{"compound": "ScAlO3", "space_group": "R32", "method": "LDA", "remark": "doubtful", "average electron effective mass [m_0]": 1.82}
{"compound": "ordered Hf0.5Zr0.25Ti0.25O2", "space_group": "I-42m", "system": "under uniaxial strain of +1.6% in the [100] direction, other dimensions fixed", "method": "PBE", "average electron effective mass [m_0]": 2.67}
{"compound": "Cd4Te3Se", "space_group": "P-43m", "system": "+5.4% shear strain between [001] and [110]", "method": "LDA", "average electron effective mass [m_0]": 0.04}
{"compound": "SrAl2ZrO6", "space_group": "R32", "method": "WC", "average electron effective mass [m_0]": 1.65}
{"compound": "In4GaP5", "space_group": "Imm2", "system": "-3.6% uniaxial strain along [001], other dimensions held", "method": "LDA", "average electron effective mass [m_0]": 0.07}
{"compound": "HfP2S6", "space_group": "Fdd2", "method": "PBE", "average electron effective mass [m_0]": 1.59}
{"compound": "ordered Bi2S1.5Te1.5", "system": "2D form, +2% in-plane uniaxial strain perpendicular to the shortest lattice vector", "method": "PBEsol", "average electron effective mass [m_0]": 0.11}
{"compound": "CdI2-type MgI2", "system": "+2.4% (0001) biaxial strain", "method": "r2SCAN+D3(BJ)", "average electron effective mass [m_0]": 0.50}
{"compound": "HfSiC2", "space_group": "R3m", "method": "WC", "remark": "doubtful", "average electron effective mass [m_0]": 0.45}
{"compound": "hexagonal La2O3", "space_group": "P-3m1", "method": "r2SCAN", "average electron effective mass [m_0]": 1.31}
{"compound": "ScSbSeTe2", "space_group": "Cm", "method": "r2SCAN+rVV10", "average electron effective mass [m_0]": 0.52}
{"compound": "Mg2GeSiO6", "space_group": "Cc", "method": "r2SCAN", "average electron effective mass [m_0]": 0.46}
{"compound": "ordered Mg0.25Zn0.75O", "space_group": "P3m1", "system": "-1.2% (11-20) biaxial strain", "method": "PBEsol", "average electron effective mass [m_0]": 0.20}
{"compound": "ordered Sc0.6Ga0.4N", "space_group": "R-3m", "method": "WC", "average electron effective mass [m_0]": 0.44}
{"compound": "Ga2Al2GeO8", "space_group": "C2/m", "system": "at 3 GPa", "method": "PBEsol", "average electron effective mass [m_0]": 0.34}
{"compound": "Mg3CdZn2Se6", "space_group": "P3m1", "method": "MS2", "average electron effective mass [m_0]": 0.15}